Formula  Space group  System  Method  Remark  Result
Ti3Rh  Cmcm  (001) surface, 17.5 Å film  PBEsol  -  electron work function 4.28 eV
NbVO4  C2/m, No. 12  -  HSE06  -  ΔHf -2.82 eV/atom
Pt5Mo (10-10)  P-62m, No. 189  4.1 Å thick  r2SCAN  -  specific surface energy 2.30 J/m^2
ZrHfSc6Mg4  I4/mmm, No. 139  -  SOGGA  -  ΔHf -0.03 eV/atom
Ca3Mg2Ga4  C2/m  -  BEEF-vdW  -  computed band gap 0.00 eV
Ni3GeSe4  I-42m, No. 121  -  PBEsol  -  atomic volume 19.4 Å3/atom
GaNi5FeMn  Amm2, No. 38  -  LDA  doubtful: it includes the strain energy of another functional's geometry  ΔHf -0.09 eV/atom
MgTiZn2  Fm-3m  (110) surface, 4.5 Å film  PBEsol  -  computed band gap 0.00 eV
Hf3Co2Si4 (1 1 0)  C2/m, No. 12  10.7 Å thick  PBEsol  -  specific surface energy 2.22 J/m^2
Tl2SeCl2Br4  I4/m, No. 87  neutral missing Se atom, 36-atom supercell, referenced to the pure elements  OFR2  doubtful: it includes the strain energy of another functional's geometry  E_f 3.45 eV
PtIrGe4  -  (110)-cut slab, thickness of about 8 Å, with substitution of the outermost Ir by Co  HSE06  -  electronic density of states near the Fermi level (within about 0.2 eV) 0.458 states/eV per atom
InPdCa  P31m, No. 157  -  LDA  -  electronic density of states near the Fermi level (within about 0.4 eV) 0.497 states/eV per atom
Zr6PdTe2  P31m  neutral Pd-on-Zr antisite (12-fold site), 27-atom cell  r2SCAN  -  electronic density of states near the Fermi level (within about 0.4 eV) 0.662 states/eV per atom
Nb3Ti2N5 (0 1 0)  C2/m, No. 12  4.3 Å thick  BLYP  doubtful: it includes the strain energy of another functional's geometry  specific surface energy 0.80 J/m^2
AlFe2Ge  P4/mmm, No. 123  Zn atom occupying a Fe lattice site, 1 in every 16 substituted  r2SCAN  doubtful: the cells may be in different spin or electronic states, so their differences needn't come from the stated change  electronic density of states near the Fermi level (within about 0.4 eV) 0.494 states/eV per atom; DOS spin polarization near EF -1.18 %; largest atomic spin magnetic moment 1.399 μ_B
Cu3Na3P2Se2S6  P1, No. 1  -  HSE06  doubtful: it includes the strain energy of another functional's geometry  excess enthalpy over a mechanical mixture of P1 Na3Cu3P2S8 and P1 Na3Cu3P2Se8 2.844 meV atom⁻¹